Within r2SCAN meta-GGA, an O atom (bonded to 1 Ga and 2 Zn; 3.23 Å from the defect) at an O vacancy (charge 0; the missing O was bonded to 1 Ga and 2 Zn; nearest metals Ga at 1.5 Å, Zn at 1.6 Å, Zn at 1.8 Å, Zn at 2.9 Å and Zn at 3.8 Å) in amorphous Ga-Zn mixed oxide with a molar Ga-to-Zn ratio of 1:1 (remark: not checked against measurements; a learned potential made the glass; with the core hole its sign may differ) is found to have an initial-state ΔBE(O 1s) vs. the O mean in the defect-free film of -0.64 eV and a defect-induced initial-state shift in the O 1s binding energy of the same atom of 0.11 eV.

Within r2SCAN meta-GGA, an O atom (bonded to 1 Ga and 3 Zn; 1.85 Å from the defect) at interstitial H (charge +1; as a hydroxyl; nearest metals Ga at 2.4 Å, Zn at 2.5 Å, Zn at 2.5 Å, Zn at 2.7 Å and Zn at 2.7 Å) in amorphous Ga-Zn mixed oxide with a molar Ga-to-Zn ratio of 1:2 (remark: not checked against measurements; a learned potential made the glass; includes a lasting rearrangement of the glass; without the cell's charged background, about 0.2 eV higher per unit of positive charge; with the core hole its sign may differ) is found to have an initial-state ΔBE(O 1s) vs. the O mean in the defect-free film of 0.57 eV and a defect-induced initial-state shift in the O 1s binding energy of the same atom of 0.17 eV.

An O atom (bonded to 1 In and 3 Zn; 3.97 Å from the defect) at an O vacancy holding one H (charge -1; as H on metal; the missing O was bonded to 2 In and 1 Zn; nearest metals In at 1.7 Å, Zn at 1.8 Å, In at 2.6 Å, Zn at 2.8 Å and In at 3.0 Å) in amorphous In-Zn mixed oxide with a molar In-to-Zn ratio of 1:5 was studied in r2SCAN meta-GGA (remark: not checked against measurements; a learned potential made the glass; it may ionize in a larger cell; metals trap two of the electrons, and in HSE06 such forms are almost never as stable as charge +1; without the cell's charged background, about 0.2 eV higher per unit of positive charge; with the core hole its sign may differ), where its initial-state ΔBE(O 1s) vs. the O mean in the defect-free film equals -0.21 eV and its defect-induced initial-state shift in the O 1s binding energy of the same atom equals -0.19 eV.

An O atom (bonded to 4 In; 3.45 Å from the defect) at an O vacancy (charge 0; the missing O was bonded to 1 In, 2 Ga and 1 Zn; nearest metals Ga at 1.6 Å, Ga at 1.6 Å, In at 2.2 Å, Zn at 2.4 Å and In at 3.7 Å) in amorphous In-Ga-Zn oxide (In:Ga:Zn = 2:1:1) was studied in r2SCAN meta-GGA (remark: not checked against measurements; a learned potential made the glass; with the core hole its sign may differ), where its initial-state ΔBE(O 1s) vs. the O mean in the defect-free film equals 0.05 eV and its defect-induced initial-state shift in the O 1s binding energy of the same atom equals 0.06 eV.

An O atom (bonded to 3 In and 1 Zn; 3.80 Å from the defect) at interstitial H (charge -1; as a hydroxyl; nearest metals Ga at 2.4 Å, Ga at 2.5 Å, In at 2.6 Å, In at 2.7 Å and Zn at 3.2 Å) in amorphous In-Ga-Zn oxide (In:Ga:Zn = 3:1:2) was studied in r2SCAN meta-GGA (remark: not checked against measurements; a learned potential made the glass; it may ionize in a larger cell; metals trap two of the electrons, and in HSE06 such forms are almost never as stable as charge +1; without the cell's charged background, about 0.2 eV higher per unit of positive charge; with the core hole its sign may differ), where its initial-state ΔBE(O 1s) vs. the O mean in the defect-free film equals -0.29 eV and its defect-induced initial-state shift in the O 1s binding energy of the same atom equals -0.06 eV.

An O atom (bonded to 1 In and 3 Zn; to 1 In and 2 Zn without the defect; 2.41 Å from the defect) at interstitial H (charge -1; as H on metal; nearest metals Zn at 1.7 Å, In at 1.9 Å, Zn at 2.2 Å, In at 2.5 Å and Zn at 2.9 Å) in amorphous In-Zn oxide (In:Zn = 1:3) was studied in r2SCAN meta-GGA (remark: not checked against measurements; a learned potential made the glass; usually not the lowest form at this charge; without the cell's charged background, about 0.2 eV higher per unit of positive charge; with the core hole its sign may differ), where its initial-state ΔBE(O 1s) vs. the O mean in the defect-free film equals -0.51 eV and its defect-induced initial-state shift in the O 1s binding energy of the same atom equals -0.35 eV.

An O atom (bonded to 2 Ga; 3.53 Å from the defect) at interstitial H (charge -1; as a hydroxyl; nearest metals Ga at 2.4 Å, In at 2.7 Å, Ga at 3.0 Å, Ga at 3.3 Å and Ga at 3.4 Å) in amorphous In-Ga-Zn oxide (In:Ga:Zn = 1:4:1) was studied in r2SCAN meta-GGA (remark: not checked against measurements; a learned potential made the glass; metals trap two of the electrons, and in HSE06 such forms are almost never as stable as charge +1; includes a lasting rearrangement of the glass; without the cell's charged background, about 0.2 eV higher per unit of positive charge; with the core hole its sign may differ), where its initial-state ΔBE(O 1s) vs. the O mean in the defect-free film equals -0.18 eV and its defect-induced initial-state shift in the O 1s binding energy of the same atom equals -0.06 eV.

Within r2SCAN meta-GGA, an O atom (bonded to 1 Ga and 3 Zn; 2.83 Å from the defect) at an O vacancy holding one H (charge -1; as H on metal; the missing O was bonded to 2 Ga and 2 Zn; nearest metals Zn at 1.8 Å, Zn at 2.2 Å, Ga at 2.7 Å, Ga at 3.1 Å and Ga at 3.4 Å) in non-crystalline In–Ga–Zn oxide with [In]:[Ga]:[Zn] = 1:3:6 (remark: not checked against measurements; a learned potential made the glass; it may ionize in a larger cell; metals trap two of the electrons, and in HSE06 such forms are almost never as stable as charge +1; without the cell's charged background, about 0.2 eV higher per unit of positive charge; with the core hole its sign may differ) is found to have an initial-state ΔBE(O 1s) vs. the O mean in the defect-free film of -0.23 eV and a defect-induced initial-state shift in the O 1s binding energy of the same atom of -0.19 eV.

An O atom (bonded to 3 Ga; 3.01 Å from the defect) at an O vacancy (charge 0; the missing O was bonded to 2 Ga and 1 Zn; nearest metals Ga at 1.5 Å, Ga at 1.5 Å, Zn at 2.3 Å, Ga at 2.9 Å and Ga at 3.3 Å) in amorphous Ga-Zn mixed oxide with a molar Ga-to-Zn ratio of 2:1 was studied in r2SCAN meta-GGA (remark: not checked against measurements; a learned potential made the glass; with the core hole its sign may differ), where its initial-state ΔBE(O 1s) vs. the O mean in the defect-free film equals 0.06 eV and its defect-induced initial-state shift in the O 1s binding energy of the same atom equals 0.12 eV.

Within r2SCAN meta-GGA, an O atom (bonded to 4 In; 3.76 Å from the defect) at an O vacancy (charge +2; the missing O was bonded to 2 In and 1 Zn; nearest metals Zn at 2.2 Å, In at 2.3 Å, In at 2.9 Å, Ga at 3.0 Å and In at 3.6 Å) in amorphous In-Ga-Zn oxide (In:Ga:Zn = 10:1:1) (remark: not checked against measurements; a learned potential made the glass; without the cell's charged background, about 0.2 eV higher per unit of positive charge; with the core hole its sign may differ) is found to have an initial-state ΔBE(O 1s) vs. the O mean in the defect-free film of 0.75 eV and a defect-induced initial-state shift in the O 1s binding energy of the same atom of 0.15 eV.

An O atom (bonded to 2 In and 2 Zn; 3.82 Å from the defect) at interstitial H (charge -1; as a hydroxyl; nearest metals Zn at 2.3 Å, In at 2.5 Å, In at 2.7 Å, In at 2.8 Å and In at 2.9 Å) in amorphous In-Zn mixed oxide with a molar In-to-Zn ratio of 2:1 was studied in r2SCAN meta-GGA (remark: not checked against measurements; a learned potential made the glass; it may ionize in a larger cell; metals trap two of the electrons, and in HSE06 such forms are almost never as stable as charge +1; without the cell's charged background, about 0.2 eV higher per unit of positive charge; with the core hole its sign may differ), where its initial-state ΔBE(O 1s) vs. the O mean in the defect-free film equals 0.28 eV and its defect-induced initial-state shift in the O 1s binding energy of the same atom equals 0.14 eV.

An O atom (bonded to 3 Ga; 2.51 Å from the defect) at an O vacancy (charge +2; the missing O was bonded to 3 Ga; nearest metals Ga at 2.2 Å, Ga at 2.3 Å, Ga at 2.4 Å, Ga at 2.9 Å and Ga at 3.3 Å) in amorphous Ga-Zn mixed oxide with a molar Ga-to-Zn ratio of 5:1 was studied in r2SCAN meta-GGA (remark: not checked against measurements; a learned potential made the glass; without the cell's charged background, about 0.2 eV higher per unit of positive charge; with the core hole its sign may differ), where its initial-state ΔBE(O 1s) vs. the O mean in the defect-free film equals 1.18 eV and its defect-induced initial-state shift in the O 1s binding energy of the same atom equals 0.72 eV.

Within r2SCAN meta-GGA, an O atom (bonded to 3 Ga; 3.19 Å from the defect) at an O vacancy holding one H (charge -1; as H on metal; the missing O was bonded to 3 Ga; nearest metals Ga at 1.5 Å, Ga at 1.7 Å, Ga at 2.0 Å, Ga at 3.1 Å and Ga at 3.3 Å) in amorphous Ga2O3 (remark: not checked against measurements; a learned potential made the glass; metals trap two of the electrons; without the cell's charged background, about 0.2 eV higher per unit of positive charge; with the core hole its sign may differ) is found to have an initial-state ΔBE(O 1s) vs. the O mean in the defect-free film of -0.22 eV and a defect-induced initial-state shift in the O 1s binding energy of the same atom of -0.39 eV.

Within r2SCAN meta-GGA, an O atom (bonded to 2 Ga and 1 Zn; 2.65 Å from the defect) at an O vacancy (charge +2; the missing O was bonded to 1 In, 2 Ga and 1 Zn; nearest metals Zn at 2.2 Å, Ga at 2.3 Å, Ga at 2.3 Å, In at 2.5 Å and Ga at 3.3 Å) in amorphous In-Ga-Zn oxide (In:Ga:Zn = 2:3:1) (remark: not checked against measurements; a learned potential made the glass; includes a lasting rearrangement of the glass; without the cell's charged background, about 0.2 eV higher per unit of positive charge; with the core hole its sign may differ) is found to have an initial-state ΔBE(O 1s) vs. the O mean in the defect-free film of 0.62 eV and a defect-induced initial-state shift in the O 1s binding energy of the same atom of 0.52 eV.

Within r2SCAN meta-GGA, an O atom (bonded to 4 In; 3.13 Å from the defect) at an O vacancy holding one H (charge +1; as H on metal; the missing O was bonded to 4 In; nearest metals In at 2.0 Å, In at 2.3 Å, In at 2.4 Å, In at 2.8 Å and In at 4.0 Å) in In₂O₃ in the amorphous state (remark: not checked against measurements; a learned potential made the glass; without the cell's charged background, about 0.2 eV higher per unit of positive charge; with the core hole its sign may differ) is found to have an initial-state ΔBE(O 1s) vs. the O mean in the defect-free film of -0.10 eV and a defect-induced initial-state shift in the O 1s binding energy of the same atom of 0.23 eV.

An O atom (bonded to 2 In and 1 Ga; 3.47 Å from the defect) at an O vacancy (charge 0; the missing O was bonded to 1 In, 1 Ga and 2 Zn; nearest metals Ga at 1.7 Å, Zn at 2.0 Å, In at 2.4 Å, Zn at 2.5 Å and Ga at 3.2 Å) in non-crystalline In–Ga–Zn oxide with [In]:[Ga]:[Zn] = 3:2:1 was studied in r2SCAN meta-GGA (remark: not checked against measurements; a learned potential made the glass; with the core hole its sign may differ), where its initial-state ΔBE(O 1s) vs. the O mean in the defect-free film equals -0.34 eV and its defect-induced initial-state shift in the O 1s binding energy of the same atom equals -0.42 eV.